First-principles data

The reaction Si-O + H2 → Si-H + H-O of one molecule with one Si-O bond in amorphous SiO2 of low density (at one 1.61 Å bond picked as typical, with the attacked Si bonded to 4 O, and the leaving O to 2 Si at an angle of 146° to the bond) was studied in PBE0-D3(BJ) on r2SCAN+rVV10 geometries (remark: barely checked against measurements; the glass is a bond-switching model; probably about 0.2 eV too low, to judge by coupled cluster on molecules; the attacked bond doesn't fully break), where its E_TS (vs. free gas + empty glass) equals 2.47 eV and its ΔE‡ relative to the molecule's lowest minimum beside the bond equals 2.58 eV.